First-principles data

Mo(CO)6 adsorbed on the α-quartz SiO2 (0001) surface (9.7 geminal silanols nm⁻²) (coverage 0.70 per nm², intact) was studied in HSE06-D3//r²SCAN+rVV10 (remark: the same calculation in r2SCAN+rVV10 missed its lab check), where its adsorption energy, negative when adsorption is favourable equals -0.55 eV.

the N2O adsorption complex on clean Ta(110) (coverage 0.81 per nm², intact) was studied in vdW-DF2 (remark: the same calculation in r2SCAN+rVV10 missed its lab check; at best metastable, as a reacted form is lower in r2SCAN+rVV10), where its adsorption energy, negative when adsorption is favourable equals -2.83 eV.

Ir(CH2CHCH2)(CO)3 adsorbed on Si-terminated IrSi(011) (axes b < a < c) was studied in optB88-vdW//rev-vdW-DF2 (remark: the same calculation in rev-vdW-DF2 missed its lab check), where its surface binding energy of the adsorbate, Eb (negative if bound) equals -2.82 eV and its formation energy relative to Ir(s), CH4(g), H2O(g) and H2(g) equals 6.57 eV.

H2 on the bare In2O3(111) surface, bixbyite structure (coverage 0.56 per nm², intact) was studied in r²SCAN+rVV10, where its adsorption energy, negative when adsorption is favourable equals -0.14 eV.